Simulation summary

[r2SCAN+rVV10 shifted to the HSE06 gap] Ca6PoSe5 (C2/m): zero-frequency electronic refractive index = 2.32, ε_inf = 5.37, RI at 589 nm = 2.45, Δn(λ → ∞) = 0.001, double refraction for 589 nm light = 0.001, Abbe number Vd = 13
[r2SCAN shifted to the HSE06 gap] YAl7N8 (Cm): zero-frequency electronic refractive index = 2.09, ε_inf = 4.36, RI at 589 nm = 2.13, Δn(λ → ∞) = 0.012, double refraction for 589 nm light = 0.014, Abbe number Vd = 35
[r2SCAN shifted to the HSE06 gap] LiTlTiF6 (P312): zero-frequency electronic refractive index = 1.61, ε_inf = 2.60, RI at 589 nm = 1.64, Δn(λ → ∞) = 0.017, double refraction for 589 nm light = 0.020, Abbe number Vd = 34
[r2SCAN+rVV10 shifted to the HSE06 gap] FeTaTe2 (Cm): zero-frequency electronic refractive index = 5.48, ε_inf = 30.0, RI at 589 nm = 3.67, Δn(λ → ∞) = 3.328, double refraction for 589 nm light = 0.881, lowest photon energy with direct absorption coefficient α_dir ≥ 1 μm⁻¹ = 0.26 eV
[r2SCAN+rVV10 shifted to the HSE06 gap] KNaSe (Pnma): zero-frequency electronic refractive index = 1.94, ε_inf = 3.78, RI at 589 nm = 2.04, Δn(λ → ∞) = 0.020, double refraction for 589 nm light = 0.027, Abbe number Vd = 13
[r2SCAN shifted to the HSE06 gap] K2BiMoO4(PO4) (Ibca): zero-frequency electronic refractive index = 1.82, ε_inf = 3.30, RI at 589 nm = 1.86, Δn(λ → ∞) = 0.032, double refraction for 589 nm light = 0.033, Abbe number Vd = 30
[r2SCAN+rVV10 shifted to the HSE06 gap] Cs2Hg2UBr6 (C2/m): zero-frequency electronic refractive index = 1.88, ε_inf = 3.54, RI at 589 nm = 1.94, Δn(λ → ∞) = 0.053, double refraction for 589 nm light = 0.066, lowest photon energy with direct absorption coefficient α_dir ≥ 1 μm⁻¹ = 3.25 eV
[r2SCAN+rVV10 shifted to the HSE06 gap] C34H18O2 (C2): zero-frequency electronic refractive index = 2.02, ε_inf = 4.06, RI at 589 nm = 2.19, Δn(λ → ∞) = 0.365, double refraction for 589 nm light = 0.485, lowest photon energy with direct absorption coefficient α_dir ≥ 1 μm⁻¹ = 2.60 eV
[r2SCAN+rVV10 shifted to the HSE06 gap] Cs2BaNp2S7 (I4/mmm): zero-frequency electronic refractive index = 2.71, ε_inf = 7.34, RI at 589 nm = 2.58, Δn(λ → ∞) = 0.173, double refraction for 589 nm light = 0.726, lowest photon energy with direct absorption coefficient α_dir ≥ 1 μm⁻¹ = 1.27 eV
[r2SCAN shifted to the HSE06 gap] CsMgScF6 (Imma): zero-frequency electronic refractive index = 1.44, ε_inf = 2.07, RI at 589 nm = 1.45, Δn(λ → ∞) = 0.015, double refraction for 589 nm light = 0.016, Abbe number Vd = 93
[r2SCAN shifted to the HSE06 gap] RbSe2IO8 (C2/m): zero-frequency electronic refractive index = 1.88, ε_inf = 3.55, RI at 589 nm = 1.94, Δn(λ → ∞) = 0.298, double refraction for 589 nm light = 0.339, Abbe number Vd = 21
[r2SCAN+rVV10 shifted to the HSE06 gap] C21H16O2S (P1): zero-frequency electronic refractive index = 1.82, ε_inf = 3.31, RI at 589 nm = 1.87, Δn(λ → ∞) = 0.236, double refraction for 589 nm light = 0.260, Abbe number Vd = 21
[r2SCAN+rVV10 shifted to the HSE06 gap] C6H9Cl3O3 (P21): zero-frequency electronic refractive index = 1.61, ε_inf = 2.58, RI at 589 nm = 1.62, Δn(λ → ∞) = 0.104, double refraction for 589 nm light = 0.109, Abbe number Vd = 57
[r2SCAN shifted to the HSE06 gap] PrNd2Pm3N6 (C2/m): zero-frequency electronic refractive index = 3.70, ε_inf = 13.7, RI at 589 nm = 2.69, Δn(λ → ∞) = 0.005, double refraction for 589 nm light = 0.003, lowest photon energy with direct absorption coefficient α_dir ≥ 1 μm⁻¹ = 0.73 eV
[r2SCAN+rVV10 shifted to the HSE06 gap] CsAgTcCl6 (P-31c): zero-frequency electronic refractive index = 1.83, ε_inf = 3.36, RI at 589 nm = 1.94, Δn(λ → ∞) = 0.069, double refraction for 589 nm light = 0.141, lowest photon energy with direct absorption coefficient α_dir ≥ 1 μm⁻¹ = 2.62 eV
[r2SCAN+rVV10 shifted to the HSE06 gap] C9H18Cl2N6OS (P-1): zero-frequency electronic refractive index = 1.80, ε_inf = 3.23, RI at 589 nm = 1.88, Δn(λ → ∞) = 0.504, double refraction for 589 nm light = 0.648, lowest photon energy with direct absorption coefficient α_dir ≥ 1 μm⁻¹ = 3.43 eV